First-principles data

Task: estimate the hybrid DFT (HSE06) result for CoO2 [Pnma, orthorhombic].
Answer: calculated minimum direct energy gap 1.79 eV

Task: estimate the r2SCAN+rVV10 result for NbVS4 [Cmm2].
Answer: hole density-of-states effective mass 6.5 mₑ, 300 K effective density of valence-band states NV 4.2e+20 per cm³ and ΔE to next VB (same spin) 0.05 eV

Q: What does DFT (r2SCAN) give for NaEuMo2O8 [I-4]?
A: The magnetic moment per atom is 0.50 Bohr magnetons per atom.

Task: estimate the DFT (r2SCAN) result for TiRh8 [I4/mmm, tetragonal].
Answer: rigidity modulus 142 GPa, elastic modulus 361 GPa, Poisson's coefficient ν 0.27, theoretical density 11.6 g/cm^3, bulk modulus −V(∂P/∂V) 265 GPa and universal anisotropy index A^U 0.47

Task: estimate the r2SCAN+rVV10 result for C3H5N9O3 [P21, monoclinic].
Answer: distance between the nearest hydrogen and oxygen atoms 0.97 Å, distance between the nearest hydrogen and nitrogen atoms 1.06 Å, distance between the nearest carbon and hydrogen atoms 1.09 Å, distance between the nearest oxygen and nitrogen atoms 1.22 Å, nearest-neighbour N–N distance 1.30 Å and distance between the nearest carbon and nitrogen atoms 1.32 Å

Task: estimate the r2SCAN+U result for NaLi2NpBr8 [P-1, triclinic].
Answer: average Bader volume of Na 10.2 Å^3, average Bader volume of Li 4.0 Å^3, average Bader volume of Np 18.7 Å^3 and average Bader volume of Br 42.2 Å^3

Q: What does DFT (r2SCAN) give for TiPd2Au2 [C2/m, monoclinic]?
A: The Ti-site Vzz is 1.22 ×10²¹ V/m², the EFG asymmetry parameter η at the Ti site is 0.78, the magnitude of CQ(Ti) is 7.29 MHz, the Ti NQR frequency ν_NQR (highest line) is 1.46 MHz, the Pd-site Vzz is -4.82 ×10²¹ V/m² and the EFG asymmetry parameter η at the Pd site is 0.75.

Q: What does r2SCAN+rVV10 shifted to the HSE06 gap give for Sr2ZnBi2 [Pbcm]?
A: The refractive index at 589 nm for light polarized along a is 4.88, the RI at 589 nm (along b) is 4.86 and the index of refraction along c at a wavelength of 589 nm is 5.11.

Task: estimate the r2SCAN+rVV10 result for GdPo [P-6m2].
Answer: total DOS at the Fermi energy calculated with SOC 0.13 per eV per atom

Task: estimate the DFT (r2SCAN) result for RaBi2O6 [P-31m, trigonal].
Answer: Pugh's ratio B/G 2.44, longitudinal sound velocity 3.92 km s⁻¹, transverse wave speed cT 2.02 km s⁻¹, Debye sound velocity vD 2.26 km s⁻¹, Debye temperature (ΘD) 256 K and amorphous limit of the lattice thermal conductivity 0.64 W/(m·K)

Q: What does DFT (r2SCAN) give for SrRh2As2 [P4/nmm]?
A: The real part of the dielectric function at 633 nm is -3.6 and the ε2 at 633 nm is 11.

Task: estimate the DFT (r2SCAN) result for Rb4PbU3O12 [Im-3m, cubic].
Answer: average Bader volume of Rb 23.3 Å^3, average Bader volume of Pb 20.3 Å^3, average Bader volume of U 14.4 Å^3 and average Bader volume of O 15.2 Å^3